| Compound | Symmetry | Case | Method | Result |
|---|---|---|---|---|
| α-Ga2O3 | - | Ta on the Ga site, charge +2 | PBEsol | distance from Ta to O (the 3 nearest O) 1.92 Å; stretching force constant between Ta and O (the 3 nearest O) 15.6 eV/Å²; distance from Ta to O (the 4th to 6th nearest O) 2.07 Å; stretching force constant between Ta and O (the 4th to 6th nearest O) 5.3 eV/Å² |
| GaInO4Zn | R3m | Ta on the Ga site, ordered model, charge +2 | r²SCAN | distance from Ta to O (the 3 nearest O) 1.90 Å; stretching force constant between Ta and O (the 3 nearest O) 20.5 eV/Å²; distance from Ta to O (the 4th to 5th nearest O) 1.98 Å; stretching force constant between Ta and O (the 4th to 5th nearest O) 9.8 eV/Å² |